r²SCAN run on MnCo4P [Pmn21] finished: calculated density = 7.77 g/cc, cohesion energy = 4.41 eV per atom, N(E_F) = 0.287 per eV per atom